First-principles data

According to r2SCAN+D3(BJ), In2Sb2SeS [Pm] has an electron band mass of 0.49 m_e. At the DFT (PBEsol) level, InAlGaAs2Sb [P1] (remark: doubtful: it relaxed to a cell whose proportions differ from the given one's by over 8%) shows an electron band mass of 0.03 m_e.